First-principles data

When zirconium indium germanide (Zr4InGe) in P4/mcc, no. 124 is calculated with r²SCAN, the quadrupole coupling size (In) is 166 MHz, the highest NQR line (In) is 27.7 MHz, the field gradient Vzz (Ge) is 13.5 ×10²¹ V/m², the field gradient's asymmetry (Ge) is 0.00, the quadrupole coupling size (Ge) is 63.9 MHz and the highest NQR line (Ge) is 10.6 MHz.

When gadolinium nickel silicide (Gd3Ni6Si2) in Im-3m, no. 229 is calculated with r²SCAN, the quadrupole coupling size (Ni) is 6.92 MHz, the highest NQR line (Ni) is 3.49 MHz, the field gradient Vzz (Si) is -1.32 ×10²¹ V/m² and the field gradient's asymmetry (Si) is 0.00.

We ran r²SCAN on the Ba-Ir-Zn-Al compound BaIrZnAl2 in P4/mmm, no. 123 and found that its quadrupole coupling size (Zn) is 46.2 MHz, its highest NQR line (Zn) is 13.9 MHz, its field gradient Vzz (Al) is -7.85 ×10²¹ V/m², its field gradient's asymmetry (Al) is 0.02, its quadrupole coupling size (Al) is 27.8 MHz and its highest NQR line (Al) is 8.34 MHz.

We ran r²SCAN on the La-Mg-Co compound La5MgCo2 in Immm, no. 71 and found that its quadrupole coupling size (Co) is 19.6 MHz and its highest NQR line (Co) is 4.19 MHz.

When lithium cobalt nitride (LiCoN) in Pnma, no. 62 is calculated with r²SCAN, the quadrupole coupling size (Co) is 68.7 MHz, the highest NQR line (Co) is 13.5 MHz, the field gradient Vzz (N) is 1.37 ×10²¹ V/m², the field gradient's asymmetry (N) is 0.45, the quadrupole coupling size (N) is 0.679 MHz and the highest NQR line (N) is 0.586 MHz.

We ran r²SCAN on calcium nickel gallium boride (Ca3Ni6GaB2) in R-3m, no. 166 and found that its quadrupole coupling size (Ga) is 6.60 MHz, its highest NQR line (Ga) is 3.30 MHz, its field gradient Vzz (B) is -0.28 ×10²¹ V/m², its field gradient's asymmetry (B) is 0.00, its quadrupole coupling size (B) is 0.278 MHz and its highest NQR line (B) is 0.139 MHz.

When strontium scandium ruthenium oxide (SrScRuO6) in P312, no. 149 is calculated with r²SCAN, the quadrupole coupling size (Sc) is 5.68 MHz, the highest NQR line (Sc) is 1.22 MHz, the field gradient Vzz (Ru) is -0.44 ×10²¹ V/m², the field gradient's asymmetry (Ru) is 0.00, the quadrupole coupling size (Ru) is 4.92 MHz and the highest NQR line (Ru) is 1.48 MHz.

We ran r²SCAN on the Sr-Au-Al-Sn compound Sr2Au4AlSn3 in P-4m2, no. 115 and found that its quadrupole coupling size (Al) is 4.70 MHz and its highest NQR line (Al) is 1.41 MHz.